Calculated properties

compound & symmetry & system & functional & remark & magnetic moment per atom [μ_B/atom] \\
\hline
Cd$_3$Cr & #221 & - & MS0 & not the ground state & 1.00 \\
CsRb2MnO4 & I-4 & - & DFT-PBEsol & - & 0.25 \\
Al$_2$Cr & #62 & ferromagnetic & DFT-r2SCAN & - & 0.62 \\
FeSn$_2$ & #70 & ferromagnetic & OFR2 & - & 0.61 \\
F$_6$IrNa$_2$ & #162 & under 10 GPa & HISS & - & 0.11 \\
Mo$_3$Se$_3$Te$_5$V & #156 & under 1.5 GPa & r2SCAN+rVV10 & - & 0.08 \\
BaAg2MnS4 & I222 & +2.25% shear strain between [001] and [100] & OFR2 & - & 0.39 \\
Co$_{11}$NiRu$_2$Zn$_2$ & #139 & +2% equibiaxial strain in (001), other strain components zero & SOGGA11 & - & 0.74 \\
B20 CrGe & - & ε = +1.5% along [111], all other strain components zero & rev-vdW-DF2 & - & 0.38 \\
AlCrLa$_2$O$_6$ & #123 & - & DFT-HSE06 & not the ground state & 0.30 \\
LuMn2Ge2 & I4/mmm & - & vdW-DF2 & - & 0.92 \\
Fe$_2$Mo & #194 & +1.5% (11-20) biaxial strain & WC & doubtful & 0.40 \\
CrS$_2$Sn & #166 & uud state & DFT-PBEsol & - & 0.24 \\
BaVO2H & P4/mmm & - & DFT-HSE06 & - & 0.40 \\
TiRu2Ni & P4/mmm & on the lattice of WRu2Ni & DFT (LDA) & - & 0.00 \\
AcFeO$_4$Sr & #107 & uud state & rev-vdW-DF2 & - & 0.14 \\